Computed values

Sr4AgAuO6 (space group Cmcm), under 20 GPa pressure; HSE06 hybrid DFT; calculated band gap E_g 2.61 eV
hafnium oxide, 2D sheet; GGA-PBEsol; ionization potential (IP) 7.95 eV
SrMg2Nb2O8 (space group R3m); r2SCAN meta-GGA; volume 13.9 Å³/atom
CsRbBrI (space group P4/mmm), -1% uniaxial strain along [100]; GGA-PBEsol (remark: without LO-TO splitting); highest phonon wavenumber at q = 0 (without LO–TO splitting) 86 cm-1
MgGa2Te4 (space group Aem2); PET-OMat-S (machine-learned potential); ΔH_f -0.48 eV per atom
V6WFe (space group Amm2), under biaxial strain of +1% in the (001) plane, other dimensions fixed; HISS; density of states N(E) averaged over approximately E_F ± 0.2 eV 0.646 states/eV per atom; strain energy E_s 3.966 meV per atom; average in-plane stress (tensile positive) 4.761 GPa
SnGe5SeTe5 (space group Cm), +3% uniaxial strain along [001]; TASK (remark: doubtful: the cells may differ in a second way, such as a distortion that only some of them made, so their differences needn't come from the stated change); calculated band gap E_g 0.81 eV
RbCd2Zn2As3 (space group P-4m2); GGA-PBEsol; volume 24.2 Å³/atom
alpha-boron oxide (space group P3121), -3% uniaxial deformation along [0001]; DFT-LDA (remark: doubtful); hole eff. mass (directional harmonic avg.) 3.640 m0
AlGaS2Se (space group Cmc21), +1.6% biaxial strain in the (010) plane; r2SCAN+D3(BJ); average electron effective mass 0.43 m0
Nb7Ir (space group R-3m); SevenNet-l3i5 (machine-learned potential); wavenumber of the lowest-lying optical phonon at the Brillouin zone centre (negative if imaginary) 67.08 cm-1
PbSn2Se3 (space group Immm), +1.5% biaxial strain in the (001) plane; r2SCAN meta-GGA; volume 28.5 Å³/atom